Ag₂CuSiS₂Se₂ (space group C2) | PET-MAD-S 1.6 (machine-learned potential) | frequency of the lowest Γ-point optical mode (negative values denote imaginary frequencies) 43.03 1/cm
C₆H₆In₂F₂Se₄ (space group P1̄), at 1 GPa | rVV10 (remark: doubtful) | reciprocal of the direction-averaged inverse hole effective mass 2.321 m_0
PdF2-type nickel fluoride (space group Pa3̄), spins up-up-down-down | HSE06 | net magnetic moment μ 0.0 μB per atom
Ti₈CoPd₃ (space group P4/mmm), +3% biaxial strain in the (110) plane | r2SCAN | D(E) averaged from about 0.4 eV below to about 0.4 eV above E_F 0.746 states/eV per atom | spin polarization P close to the Fermi level 2.40 % | max. atomic spin moment m_s 1.223 μ_B
K₄NiPdS₄ (space group C2/m), -1.2% biaxial strain in the (001) plane | MACE-MPA-0+D3(BJ) (machine-learned potential) | volume 23 Å^3/atom
Ga2AsTe (space group P63/mmc) | PBEsol | bulk elastic modulus 69 GPa
ordered Mg₀.₅Hg₀.₅S₀.₂₅Te₀.₇₅ (space group P3m1) | HSE06 | electron band mass 0.08 m_0
C₃H₉In (space group P4₂/n) | vdW-DF-cx | electron band mass 0.88 m_0
HfZrAsP (space group P-6m2) | LDA | D(E) averaged from about 0.2 eV below to about 0.2 eV above E_F 0.241 states/eV per atom
Ti2Pt3Ni3 (space group Pmmm), +1% uniaxial strain along [010] | PBEsol | volume 13 Å^3/atom
C₆N₆O₃ (space group P2₁), at 6 GPa | r²SCAN+D4 | volume 10 Å^3/atom
RuPt₂AgAl₄ (space group R3̄m) | PBEsol | formation energy -0.7 eV atom⁻¹
dizirconium silicide (space group I4/mcm), +1.5% uniaxial strain along [001], other dimensions held | PBEsol | D(E) averaged from about 0.2 eV below to about 0.2 eV above E_F 0.585 states/eV per atom | ΔE vs. the undeformed cell 3.337 meV/atom | uniaxial stress σ (positive in tension) 3.534 GPa
LiCdI₃ (space group C2/m) | ωB97X | theoretical min. direct gap 7.993 eV
Ag₄In₃ (space group I4/mmm) | r2SCAN | cell parameter a 3.685 Å | length of lattice vector c 20.73 Å | density 9.152 g/cm^3 | mean nearest-neighbour (NN) spacing 2.869 Å | shortest In–X distance (X in the first shell) 2.844 Å | distance from indium to the furthest atom in its first coordination sphere 3.148 Å
RbMg₄Sb₃ (space group P4/mmm), -0.5% uniaxial strain along [001] | r2SCAN | volume 31 Å^3/atom
TiTaCo₂Al₄ (space group Pmm2), +1.5% biaxial strain in the (010) plane, other dimensions held | PBEsol | D(E) averaged from about 0.2 eV below to about 0.2 eV above E_F 0.468 states/eV per atom | ΔE vs. the undeformed cell 6.608 meV/atom | mean biaxial stress (tension positive) 5.021 GPa
Fe5Te4 (space group I4/m) | r2SCAN | D(E) averaged from about 0.2 eV below to about 0.2 eV above E_F 0.568 states/eV per atom | spin polarization P close to the Fermi level -21.86 % | max. atomic spin moment m_s 2.787 μ_B
RbCl₃ (space group R3̄m) | vdW-DF-cx | theoretical min. direct gap 2.656 eV
PdCuAsO (space group P4/nmm), +1.5% biaxial strain in the (001) plane | LDA | D(E) averaged from about 0.2 eV below to about 0.2 eV above E_F 0.528 states/eV per atom
1T-Sc2CCl2 (space group P-3m1) | r²SCAN+D3(BJ) | electron band mass 0.57 m_0
ordered In₀.₁Ga₀.₁Al₀.₈As₀.₄P₀.₆ (space group Pm), +1.5% biaxial strain in the (001) plane, other dimensions held | GLLB-SC | theoretical min. direct gap 2.593 eV
SC16 gallium arsenide | PBEsol | bulk elastic modulus 68 GPa [measured: GaAs (F-43m): bulk modulus = 74.66 GPa (298 K, isothermal)]
MnFe₅CoNi (space group Immm) | PBEsol | formation energy 0.1 eV atom⁻¹